## lanthanum orthoantimonate (space group I41/a)
SevenNet-l3i5 (machine-learned potential) results
atomic volume: 14.6 Å3/atom

## Mg2ZrN2 (space group P-3m1)
SG4 results
atomic volume: 13.5 Å3/atom